First-principles data

Ti<sub>3</sub>WZn<sub>2</sub> [#123], Ga replacing Zn, 1 in 8 | DFT (LDA) (remark: doubtful: it includes the strain energy of another functional's geometry) | substitution energy: -0.79 eV
PbSe<sub>2</sub> [#140], Sb replacing Se, 1 in 16 | DFT (PBEsol) | substitution energy: 0.75 eV
Zr<sub>5</sub>ZnSn<sub>3</sub> [#193], Ga replacing Zn, 1 in 4 | r²SCAN+SOC (remark: doubtful: it includes the strain energy of another functional's geometry) | substitution energy: -0.84 eV
cubic TiS<sub>2</sub> [#227], Hf replacing Ti, 1 in 16 | r²SCAN+D3(BJ)-ATM+SOC | substitution energy: -0.77 eV
LiAlP2S6, Pb substituting for P in a sheet, 1 in 8 | PBEsol+D3(BJ) (remark: doubtful: it includes the strain energy of another functional's geometry) | substitution energy: 3.40 eV
akimotoite (MgSiO<sub>3</sub>) [#148], C replacing O, 1 in 42 | r²SCAN+D4 (remark: doubtful: the cell isn't fully relaxed) | substitution energy: 9.42 eV
Ti<sub>5</sub>Ge<sub>3</sub> [#193], Sc replacing Ge, 1 in 12 | DFT (r2SCAN) | substitution energy: 3.74 eV
MgBiO3 [R3], Sc substituting for Mg (site 2 of 2), 1 in 8 | hybrid DFT (HSE06) | substitution energy: -2.33 eV
MnCo<sub>2</sub>Sn [#225], Cr replacing Sn, 1 in 8 | PET-OMat-S (machine-learned potential) | substitution energy: 0.99 eV
Pt<sub>2</sub>Al<sub>3</sub> [#164], Hf replacing Al (6-fold site), 1 in 18 | optB88-vdW (remark: doubtful: it includes the strain energy of another functional's geometry) | substitution energy: 0.74 eV
monoclinic Y<sub>2</sub>O<sub>3</sub> [#12], H replacing O (site 5 of 5), 1 in 18 | DFT (PBEsol) | substitution energy: 5.89 eV
CrNbCN [#160], Mo replacing Nb, 1 in 7 | DFT (PBEsol) | substitution energy: 1.34 eV
Ba3Pt3Ga [P-1], Sr substituting for Ba (next to 2 Ga and 6 Pt), 1 in 12 | DFT (PBEsol) | substitution energy: -0.07 eV
ordered K<sub>0.2</sub>Na<sub>0.8</sub>I [#71], Sr replacing K, 1 in 5 | PET-OMAD-S (machine-learned potential) | substitution energy: -1.23 eV
SrBi<sub>2</sub>O<sub>4</sub> [#12], Ca replacing Sr, 1 in 4 | PET-OMat-S+D3(BJ) (machine-learned potential) | substitution energy: 0.06 eV
La4HfAs5 [I4], P substituting for As (next to 2 Hf and 4 La), 1 in 15 | PET-MAD-S 1.6 (machine-learned potential) | substitution energy: -0.12 eV
ordered Sc<sub>0.4</sub>Al<sub>0.6</sub>N [#44], C replacing N (next to 4 Al), 1 in 25 | r²SCAN+rVV10 (remark: doubtful: it includes the strain energy of another functional's geometry) | substitution energy: 4.73 eV
ordered Cs<sub>0.5</sub>Na<sub>0.5</sub>C [#57], N replacing C (5-fold site), 1 in 16 | r²SCAN+D3(BJ) | substitution energy: -0.57 eV
ordered In<sub>0.25</sub>Ga<sub>0.5</sub>Al<sub>0.25</sub>Sb [#111], Sn replacing Ga, 1 in 8 | DFT (r2SCAN) (remark: doubtful) | substitution energy: 1.06 eV
BaSr4InAl5 [P-6m2], Mg substituting for Al (3-fold site), 1 in 20 | DFT (PBEsol) | substitution energy: 0.49 eV
Mg2Ir5ZnB2 [P4/mbm], Pd substituting for Ir (14-fold site), 1 in 20 | DFT (r2SCAN) (remark: doubtful) | substitution energy: -0.22 eV
SrScPt2In [I-4m2], Zr substituting for Sc, 1 in 5 | DFT (r2SCAN) | substitution energy: 0.53 eV
LuAuIn [#157], Ga replacing Au (next to 3 In and 6 Lu), 1 in 9 | MACE-MPA-0 (machine-learned potential) | substitution energy: 0.83 eV
CaCu<sub>2</sub>Zn<sub>9</sub> [#191], In replacing Zn (8-fold site), 1 in 27 | r²SCAN+D3(BJ) | substitution energy: -0.19 eV
Ti3As [I-4], Nb substituting for Ti (next to 2 As and 10 Ti), 1 in 24 | r²SCAN+D3(BJ)-ATM (remark: doubtful: it includes the strain energy of another functional's geometry) | substitution energy: 0.11 eV
BaRh2GaAs [I4mm], P substituting for As, 1 in 5 | DFT (r2SCAN) | substitution energy: -0.50 eV
Mn<sub>2</sub>B [#140], C replacing B, 1 in 8 | DFT (r2SCAN) | substitution energy: 1.67 eV
body-centered cubic V, substitutional Pb atom, 1 in 54 | PET-MAD-S 1.6 (machine-learned potential) | substitution energy: 0.40 eV
HfGe4SiN8 [R3m], P substituting for N (next to 1 Si), 1 in 32 | MACE-MPA-0 (machine-learned potential) | substitution energy: 2.71 eV
Hf<sub>3</sub>Ta<sub>2</sub>S<sub>5</sub>Se<sub>5</sub> [#156], As replacing S (site 1 of 5), 1 in 15 | HSE06+D3(BJ) | substitution energy: 1.54 eV
Mg9In4 [I4/m], Au substituting for Mg (site 3 of 3), 1 in 27 | mBEEF (remark: doubtful: it includes the strain energy of another functional's geometry) | substitution energy: -0.88 eV
Nb<sub>7</sub>Ru<sub>6</sub>B<sub>8</sub> [#175], Al replacing B (6-fold site), 1 in 16 | hybrid DFT (HSE06) | substitution energy: 1.19 eV